DFT results

1. YPtAl (space group Pnma), r2SCAN structure, axes b < a < c: GGA-PBEsol specific Sharvin conductance, (111) plane 0.424 ×10¹⁵ S/m²
2. amorphous 1:2:1 indium-gallium-zinc oxide, O atom (bonded to 2 In, 1 Ga and 1 Zn at 1.84 to 2.47 Å), defect-free, quenched sample 3: r2SCAN meta-GGA (remark: such values missed their lab check; a learned potential made the glass; the sign means little, as η is near 1) nuclear quadrupole coupling constant C_Q of ¹⁷O -2.87 MHz, EFG asymmetry parameter η 0.97
3. amorphous InGaZnO4 of low density (5.24 g/cm³), Zn atom (bonded to 4 O; 3.55 Å from the defect) at interstitial H (charge -1; as H on metal; nearest metals Ga at 1.6 Å, Zn at 1.8 Å, Ga at 3.0 Å, Zn at 3.2 Å and Ga at 3.3 Å): LAK on r2SCAN geometries (remark: such values missed their lab check; a learned potential made the glass; usually not the lowest form at this charge) zinc-67 quadrupolar coupling C_Q -26.0 MHz
4. amorphous Ga-Zn oxide (Ga:Zn = 1:5), O atom (neighbours Ga at 1.86 Å (which has 3 O), Zn at 2.02 Å (4 O), Zn at 2.07 Å (4 O), Zn at 2.10 Å (4 O); 2.69 Å from the defect) at an O vacancy (charge +1; the missing O was bonded to 2 Ga and 1 Zn; nearest metals Ga at 1.8 Å, Ga at 2.0 Å, Zn at 2.6 Å, Zn at 3.0 Å and Zn at 3.4 Å): LAK on r2SCAN geometries (remark: a learned potential made the glass; this form is never the stable one in HSE06) s-orbital spin population in the atom's PAW sphere 0.004 electrons, atomic p spin population (PAW sphere) 0.052 electrons
5. the reaction TiHN* → TiH* + N* on N/Ti-terminated TiN(100): optB88-vdW//rev-vdW-DF2 (remark: this method puts whole depositions too far uphill) surface reaction energy ΔE, each adsorbate in its own cell 3.16 eV
6. NO adsorbed on the Al/Rh-terminated RhAl(110) surface: RPBE//rev-vdW-DF2 (remark: the same calculation in rev-vdW-DF2 missed its lab check) surface binding energy of the adsorbate, Eb (negative if bound) -1.14 eV, E_form (ref. NH3(g), H2O(g), H2(g)) 2.95 eV
7. monoclinic ZrO2 (space group P21/c), (F_i–Cl_O) defect complex, charge 0, on the O site with 3 Zr at 2.05 to 2.16 Å, atom: Zr with 6 O at 2.05 to 2.34 Å, 1 F at 2.35 Å and 1 Cl at 2.90 Å, 2.2 Å from the defect: PBEsol ΔSCF on r2SCAN geometries (remark: such values missed their lab check, which had only other elements) binding-energy shift of the Zr 3d photoemission peak from its position in the defect-free material 0.30 eV
8. c-BN, point defect As_i, with the pure elements as reservoirs: r2SCAN with HSE06 band edges (remark: a lower state may be missing; not converged with the cell's size; the guest may have taken a host atom's site; not checked against measurements) formation energy with the Fermi level at midgap 17.65 eV, thermodynamically stable charge state at EF = E_VBM + Eg/2 1 e
9. gas-phase reaction ZrF4 → ZrF3 + F: ωB97M(2)//PBE0-D3(BJ) (remark: not checked against measurements) molar reaction enthalpy at 298 K 648.7 kJ mol⁻¹
10. bare m-HfO2(001) + 8.5 HF(ads)/nm² in a rearranged geometry, reaction HF(g) → HF(surface, split or whole), 1.05 nm² cell: rev-vdW-DF2//r2SCAN+rVV10 (remark: not checked against measurements; a rebuilt layer, which a real surface needn't reach) avg. reaction energy, zero to current coverage -1.73 eV, incremental reaction energy, averaged from 5.7 per nm² up to this coverage -1.25 eV
11. gas-phase dissociative electron attachment e⁻ + HfCl(OEt) → HfCl⁻ + OEt: CCSD(T)//ωB97X-D3(BJ) (remark: not checked against measurements; the spin-orbit correction may lower a closed shell slightly too much; a structure keeps a stray imaginary mode) thermochemical threshold Eth(0 K) 5.09 eV
12. splitting of adsorbed Ta(NH2)I4 into adsorbed Ta(NH2)I3 and one iodine adatom on the nitrogen-terminated (10-11) plane of epsilon-phase TaN: harmonic transition-state theory on r2SCAN+rVV10//rev-vdW-DF2 (remark: the same calculation in rev-vdW-DF2 missed its lab check on barriers; the barrier may be far too high, as the path may not begin at the reactant's lowest pose) log10 of the forward rate constant in s⁻¹ at 200 °C 4.9, log10 of the forward rate constant in s⁻¹ at 300 °C 6.2, log10 of the forward rate constant in s⁻¹ at 400 °C 7.1, log10 of the reverse rate coefficient in s⁻¹ per surface site at 300 °C, for unit coverages of the reacting species -5.9
13. gaseous GaCl(NEt2), name: chloro(diethylamido)gallium: binary-encounter-Bethe (BEB) theory on Hartree-Fock orbitals with an ωB97M-V threshold (remark: not checked against measurements) total electron-impact ionization cross section at 70 eV 18.5 Å², total electron-impact ionization cross section at 100 eV 18.1 Å², total electron-impact ionization cross section at 200 eV 14.5 Å², total electron-impact ionization cross section at 500 eV 8.66 Å², total electron-impact ionization cross section at 1000 eV 5.33 Å²
14. IrBr⁻ formation by electron attachment to gas-phase IrBr2 with loss of a neutral bromine atom: ωB97M-V//ωB97X-D3(BJ) (remark: not checked against measurements; a ground state's spin is unsure) thermochemical threshold Eth(0 K) 1.44 eV
15. OH-terminated α-quartz SiO2(0001) (geminal silanols, 9.7 OH/nm²), etch step (*O)2SiF2 + CF2(g) → (*O)SiF2-CF2-*O (CF2 inserting into the Si-O back bond), 1.44 nm² cell: r2SCAN+rVV10 (remark: not checked against measurements) adsorption energy ΔE_ads of the unreacted species (more negative = more strongly bound) -0.51 eV, energy of the product state with respect to the non-interacting reactants -0.42 eV, reaction energy E_rxn of product formation at the best site located, referenced to infinitely separated reactants -0.81 eV
16. CH3Cl* → CH3* + Cl* on Ru(0001): harmonic transition-state theory on rev-vdW-DF2 (remark: this method missed its lab check on barriers) log10 of the forward rate constant in s⁻¹ at 200 °C 7.1, log10 of the forward rate constant in s⁻¹ at 300 °C 8.1, log10 of the forward rate constant in s⁻¹ at 400 °C 8.8, log10 of the reverse rate coefficient in s⁻¹ per surface site at 300 °C, for unit coverages of the reacting species -8.7, log10 γ at 300 °C, γ = reaction probability per gas-surface collision -1.7